DFT results

| crystal | system | theory | remark | desorption rate constant at 200 °C, log10(k/s⁻¹) | desorption rate constant at 300 °C, log10(k/s⁻¹) | desorption rate constant at 400 °C, log10(k/s⁻¹) |
|---|---|---|---|---|---|---|
| SiH2Cl2/CoSi(100) with mixed Co/Si termination | - | detailed balance with unit sticking on rev-vdW-DF2 | this method missed its lab check on binding energies; some starts fell apart, so it may be short-lived | -0.3 | 2.7 | 4.7 |
| CH3CHCH2 on the (111) surface of molybdenum | - | detailed balance with unit sticking on r2SCAN+rVV10//rev-vdW-DF2 | the same calculation in rev-vdW-DF2 missed its lab check on binding energies | -1.3 | 1.9 | 4.2 |
| CH3 on the (0001) surface of ruthenium | - | detailed balance with unit sticking on r2SCAN+rVV10//rev-vdW-DF2 | the same calculation in rev-vdW-DF2 missed its lab check on binding energies | -9.0 | -4.5 | -1.4 |
| CH3NH2 adsorbed on Mo/Si-terminated tetragonal MoSi2(110) | - | detailed balance with unit sticking on RPBE//rev-vdW-DF2 | the same calculation in rev-vdW-DF2 missed its lab check on binding energies | 10.2 | 11.2 | 12.0 |
| NHNH on the (111) surface of platinum | - | detailed balance with unit sticking on RPBE//rev-vdW-DF2 | the same calculation in rev-vdW-DF2 missed its lab check on binding energies | 11.5 | 12.5 | 13.2 |
| CH3CH2NHCH3 on the (111) surface of iridium | - | detailed balance with unit sticking on optB88-vdW//rev-vdW-DF2 | the same calculation in rev-vdW-DF2 missed its lab check on binding energies | 1.5 | 4.3 | 6.2 |
| Rh(acac)3(ads) on Rh(111) | acac: acetylacetonate | detailed balance with unit sticking on optB88-vdW//rev-vdW-DF2 | the same calculation in rev-vdW-DF2 missed its lab check on binding energies | -4.8 | 0.0 | 3.3 |
| AlCpCl2 adsorbed on Al-terminated Al3Ti(110) | - | detailed balance with unit sticking on rev-vdW-DF2 | this method missed its lab check on binding energies | -5.0 | -1.1 | 1.6 |
| Ni(CO)4 on the (111) surface of nickel | - | detailed balance with unit sticking on RPBE//rev-vdW-DF2 | the same calculation in rev-vdW-DF2 missed its lab check on binding energies; some starts fell apart, so it may be short-lived | 5.5 | 7.5 | 8.9 |
| CH2CNH* on Si-terminated NiSi2(111) | - | detailed balance with unit sticking on optB88-vdW//rev-vdW-DF2 | the same calculation in rev-vdW-DF2 missed its lab check on binding energies | -1.7 | 1.8 | 4.3 |
| CH3CH2OH adsorbed on W(110) | - | detailed balance with unit sticking on rev-vdW-DF2 | this method missed its lab check on binding energies | 6.6 | 8.3 | 9.4 |
| SiH4 adsorbed at the (011) face of IrSi with Si termination (axis convention b < a < c) | - | detailed balance with unit sticking on rev-vdW-DF2 | this method missed its lab check on binding energies; some starts fell apart, so it may be short-lived | 11.6 | 11.9 | 12.0 |
| AlH2(N(CH3)2) adsorbed on Al-terminated γ-TiAl(110) | - | detailed balance with unit sticking on rev-vdW-DF2 | this method missed its lab check on binding energies | -5.3 | -1.3 | 1.5 |
| HF adsorbed on Al/Ir-terminated IrAl(110) | - | detailed balance with unit sticking on r2SCAN+rVV10//rev-vdW-DF2 | the same calculation in rev-vdW-DF2 missed its lab check on binding energies | 11.5 | 12.0 | 12.3 |
| SiH2Cl2 adsorbed on Ni/Si-terminated NiSi(010) (axes b < a < c) | - | detailed balance with unit sticking on optB88-vdW//rev-vdW-DF2 | the same calculation in rev-vdW-DF2 missed its lab check on binding energies | 8.0 | 9.5 | 10.5 |
| NH3 adsorbed on Si-terminated NbSi2(10-12) | - | detailed balance with unit sticking on rev-vdW-DF2 | this method missed its lab check on binding energies | 7.4 | 8.8 | 9.8 |
| SiH3I adsorbed on Si-terminated PtSi(011) (axes b < a < c) | - | detailed balance with unit sticking on rev-vdW-DF2 | this method missed its lab check on binding energies | 11.0 | 11.7 | 12.1 |
| surface-bound Al(CH3CH(CH2)CH3)2(acac) on RhAl(110) terminated by both aluminum and rhodium atoms | acac: acetylacetonate | detailed balance with unit sticking on optB88-vdW//rev-vdW-DF2 | the same calculation in rev-vdW-DF2 missed its lab check on binding energies | 1.6 | 5.1 | 7.6 |
| HCHO adsorbed on Ni-terminated δ-Ni2Si(100) (axes b < a < c) | - | detailed balance with unit sticking on r2SCAN+rVV10//rev-vdW-DF2 | the same calculation in rev-vdW-DF2 missed its lab check on binding energies | 3.8 | 6.0 | 7.6 |
| AlH2F adsorbed on Al/Ni-terminated NiAl(110) | - | detailed balance with unit sticking on r2SCAN+rVV10//rev-vdW-DF2 | the same calculation in rev-vdW-DF2 missed its lab check on binding energies | -7.8 | -3.5 | -0.5 |
| SiI2 on the (111) surface of copper | - | detailed balance with unit sticking on RPBE//rev-vdW-DF2 | the same calculation in rev-vdW-DF2 missed its lab check on binding energies; some starts fell apart, so it may be short-lived | 3.9 | 6.2 | 7.7 |
| RuCl2(CO)3 on CsCl-type RuSi(110) terminated by both Ru and Si | - | detailed balance with unit sticking on RPBE//rev-vdW-DF2 | the same calculation in rev-vdW-DF2 missed its lab check on binding energies | 6.4 | 8.4 | 9.9 |
| HCN adsorbed on the TiSi2 (131) facet terminated by silicon and titanium (C54 structure, a axis shortest, c axis longest) | - | detailed balance with unit sticking on RPBE//rev-vdW-DF2 | the same calculation in rev-vdW-DF2 missed its lab check on binding energies; the surface itself rearranges | 3.7 | 6.0 | 7.6 |
| atomic Br adsorbed on Si-terminated ZrSi2(021) (axes c < a < b) | - | detailed balance with unit sticking on RPBE//rev-vdW-DF2 | the same calculation in rev-vdW-DF2 missed its lab check on binding energies | -16.6 | -11.3 | -7.5 |